Simulation summary

DFT-PBEsol predicts that a 2D sheet of AgP2F12 has a work function of 9.36 eV. DFT-HSE06 gives Rb2SbSnH in #11 a mean distance from Sb to its 2 nearest neighbours of 2.904 Å. r2SCAN+rVV10 predicts that HfNi4Al3 in R-3m has a density of states within about 0.4 eV of the Fermi level of 0.499 states/eV per atom. r2SCAN+SOC gives Ru5PdGa5Pb in #1 (distant dopant pair) (remark: doubtful: it includes the strain energy of another functional's geometry) an interaction energy of the pair (negative for attraction) of -0.057 eV.